Calculated properties

ErTlSeTe [R3m]
functional: DFT-PBE
atomic volume: 32.1 Å³ per atom